DFT results

HSE06 predicts that Y_Hf-Y_Hf in ferroelectric orthorhombic HfO2 (charge -1, spin 1/2, about C1 symmetry, nucleus: Y with 8 O at 2.15 to 3.02 Å, part of the defect, 2.38 Å from the atom with the most spin) (remark: this charge is never the stable one; the electron may be partly the host's own; the isotropic part lacks core polarization) has a ⁸⁹Y isotropic hyperfine coupling constant of 1.31 MHz and a ⁸⁹Y dipolar hyperfine coupling constant T (A∥ = A_iso + 2T) of -0.54 MHz.

harmonic transition-state theory on rev-vdW-DF2 predicts that the reaction Ru(C2H5)Cp(CO)2* + O* → Ru(C2H4)Cp(CO)2* + OH* on Ru(10-11) (remark: this method missed its lab check on barriers; the barrier may be far too high, as the path may not begin at the reactant's lowest pose; only an estimate, as no saddle converged; further bonds break past the saddle) has a log10(kf/s⁻¹) at 200 °C, per site at unit coverages of 1.3, a log10(kf/s⁻¹) at 300 °C, per site at unit coverages of 3.3 and a log10(kf/s⁻¹) at 400 °C, per site at unit coverages of 4.7.